Computed values

Formula, Space group, System, Theory, ρλ along the c-axis [10⁻¹⁶ Ω m²]
NiTc, P4/nmm, 2 + 2 superlattice, PBE, 5.907